| crystal | system | functional | remark | result |
|---|---|---|---|---|
| free-standing (10-11) film of 8 cation layers cut from hexagonal (P-3m1) La2O3 | clean slab, indexed to a 3.9 × 3.9 × 6.1 Å bulk cell | r²SCAN+rVV10 | not checked against measurements | average bond length of 3-fold coordinated surface O 2.34 Å; average Bader charge of surface O_3c -1.35 e; average bond length of 4-fold coordinated surface O 2.42 Å; average Bader charge of surface O_4c -1.34 e |
| wurtzite ZnO with Mg on 41.7% of the cation sites | stress-free, one quasi-random Zn28Mg20O48 cell, single domain | PBEsol | the same calculation in r2SCAN+rVV10 missed its lab check | d33 piezoelectric coefficient 15.9 pm/V; d31 piezoelectric coefficient -7.2 pm/V; d15 piezoelectric coefficient -11.0 pm/V; effective d33,f of a film clamped by its substrate, along c 7.85 pm/V |
| β-Si3N4(0001) surface with 6.0 NH2 and 6.0 NH groups per nm² | In atom (bonded to 3 C, and to N of the surface) of intact adsorbed InMe3, areal coverage of 0.67 per square nanometer | PBEsol ΔSCF on r²SCAN+rVV10 geometries | its lab check passed, but had no case like this; its calibration, in a metal, may not carry over | indium 3d5/2 ionisation energy referred to the adsorbate-free surface's vacuum level after calibration against a single measured line 447.64 eV |
| the gas-phase reaction TiCp2Me2 → TiCp2Me + Me | - | r²SCAN-D4//PBE0-D3(BJ) | - | bond dissociation enthalpy at 298 K 171.1 kJ/mol |